| crystal | space group | functional | result |
|---|---|---|---|
| Dy11In6Si4 | I4/mmm, no. 139 | r2SCAN | nearest neighbours (Dy–Si) 2.80 Å; nearest neighbours (In–In) 2.93 Å; nearest neighbours (Dy–In) 3.07 Å |
| YAgAu | Cmcm, no. 63 | r2SCAN | nearest neighbours (Ag–Ag) 2.94 Å; nearest neighbours (Y–Au) 2.96 Å |
| TiPt7Ge2 | I4/mmm, no. 139 | r2SCAN | nearest neighbours (Pt–Ge) 2.52 Å; nearest neighbours (Pt–Pt) 2.77 Å; nearest neighbours (Ti–Pt) 2.77 Å |
| C12H32S2Si4 | P-1 | r2SCAN+rVV10 | nearest neighbours (C–H) 1.09 Å; nearest neighbours (C–S) 1.81 Å; nearest neighbours (Si–C) 1.88 Å |